Computed values

Formula	Space group	Case	Theory	Result
GdNiIn2 intermetallic	Cmcm	(001)-oriented surface, outermost layer In, subsurface GdNi	r²SCAN	magnetic moment within the atomic spheres of the uppermost Gd atoms 7.18 Bohr magnetons
yttrium magnesium vanadium oxide Y2MgVO6	P2_1/c	(111)-oriented surface, outermost layer 3 O, subsurface O	r2SCAN+U	magnetic moment within the atomic spheres of the uppermost V atoms 0.73 Bohr magnetons
double perovskite Ba2MnMoO6	-	(100)-oriented surface, outermost layer half a layer of Ba, subsurface O	r2SCAN+U	magnetic moment within the atomic spheres of the uppermost Mn atoms 4.00 Bohr magnetons
NiCu intermetallic	P6_3/mmc	(10-10)-oriented surface, outermost layer Ni, subsurface 2 Cu	r²SCAN	magnetic moment within the atomic spheres of the uppermost Ni atoms 0.77 Bohr magnetons
Ba1 F2 Mn1 O4 P1	P2_1/c	(010)-oriented surface, outermost layer O, subsurface Ba	r2SCAN+U	magnetic moment within the atomic spheres of the uppermost Mn atoms 3.31 Bohr magnetons
iron nickel silicide Fe2NiSi	F-43m	(100)-oriented surface, outermost layer half a layer of FeSi, subsurface FeNi	r²SCAN	magnetic moment within the atomic spheres of the uppermost Fe atoms 3.13 Bohr magnetons; magnetic moment within the atomic spheres of the uppermost Ni atoms 0.48 Bohr magnetons
Tutton's salt K2Fe(SO4)2·6H2O	-	(001)-oriented surface, outermost layer H (out of OH2), subsurface H, OH (out of OH2), 2 O, H, K, SO2H, O, H, FeO2, H, O, SO2H, K, H, 2 O, OH2, H, H, OH2 and 2 O	r2SCAN+U	magnetic moment within the atomic spheres of the uppermost Fe atoms 3.49 Bohr magnetons
B1 Fe5 Si2	I4/mcm	(110)-oriented surface, outermost layer half a layer of Fe2Si2, subsurface 2 Fe	r²SCAN	magnetic moment within the atomic spheres of the uppermost Fe atoms 2.94 Bohr magnetons
barium copper fluoride Ba2CuF6	Cmce	(001)-oriented surface, outermost layer half a layer of F, subsurface F	r²SCAN	magnetic moment within the atomic spheres of the uppermost Cu atoms 0.75 Bohr magnetons
lanthanum cobalt germanide LaCoGe2	Cmcm	(131)-oriented surface, outermost layer Co, subsurface Ge	r²SCAN	magnetic moment within the atomic spheres of the uppermost Co atoms 1.66 Bohr magnetons
NiNb3S6	P6322	(10-10) surface, ending in half a plane of Nb2S4 over NiNb2S4	r²SCAN	magnetic moment within the atomic spheres of the uppermost Ni atoms 0.79 Bohr magnetons
Mn3CrS6	R-3	(10-10) surface, ending in Mn3CrS6 over Mn3CrS6	r²SCAN	magnetic moment within the atomic spheres of the uppermost Cr atoms 2.76 Bohr magnetons
magnesium iridium fluoride MgIrF6	R-3	(01-12)-oriented surface, outermost layer half a layer of F, subsurface 2 F and MgIr	r²SCAN	magnetic moment within the atomic spheres of the uppermost Ir atoms 0.49 Bohr magnetons
As1 Cr1 O3 Sc1 Sr2	P4/nmm	(001)-oriented surface, outermost layer O, subsurface Sr	r²SCAN	magnetic moment within the atomic spheres of the uppermost Cr atoms 3.11 Bohr magnetons
nickel niobium oxide Ni4Nb2O9	Pbcn	(100)-oriented surface, outermost layer Ni2O2, subsurface O	r2SCAN+U	magnetic moment within the atomic spheres of the uppermost Ni atoms 1.59 Bohr magnetons
Cl2 Ni3 O10 Se4	C2/m	(11-1)-oriented surface, outermost layer Cl, subsurface Ni	r2SCAN+U	magnetic moment within the atomic spheres of the uppermost Ni atoms 1.63 Bohr magnetons
Gd4GeO8	Pnma	(110) surface, ending in Gd over O, O, O, 2 O, Gd, GdO, Ge, GdO, O, O, GdO, Ge, GdO, Gd, 2 O, O, O, O, Gd, Gd, O, O, O, 2 O and Gd	r²SCAN	magnetic moment within the atomic spheres of the uppermost Gd atoms 6.77 Bohr magnetons
K2Mn(SO4)2·2H2O	P-1	(100)-oriented surface, outermost layer O, subsurface O, O and H	r2SCAN+U	magnetic moment within the atomic spheres of the uppermost Mn atoms 4.17 Bohr magnetons
LiRhF6	R-3	(10-14) surface, ending in F over F	r²SCAN	magnetic moment within the atomic spheres of the uppermost Rh atoms 1.02 Bohr magnetons
barium gadolinium oxide Ba3Gd4O9	R32	(0001)-oriented surface, outermost layer Gd, subsurface 3 O	r²SCAN	magnetic moment within the atomic spheres of the uppermost Gd atoms 6.72 Bohr magnetons
B19 VPt	Pmma	(101) surface, ending in V over Pt	r²SCAN	magnetic moment within the atomic spheres of the uppermost V atoms 1.99 Bohr magnetons
Eu1 Ge1 Li2 S4	I-42m	(110)-oriented surface, outermost layer half a layer of Li, subsurface S	r²SCAN	magnetic moment within the atomic spheres of the uppermost Eu atoms 6.88 Bohr magnetons
barium copper oxide BaCu3O4	Cmmm	(111)-oriented surface, outermost layer O, subsurface Cu	r²SCAN	magnetic moment within the atomic spheres of the uppermost Cu atoms 0.46 Bohr magnetons
cubic Laves phase GdFe2	-	(100)-oriented surface, outermost layer half a layer of Fe, subsurface Gd	r²SCAN	magnetic moment within the atomic spheres of the uppermost Fe atoms 2.92 Bohr magnetons; magnetic moment within the atomic spheres of the uppermost Gd atoms 7.51 Bohr magnetons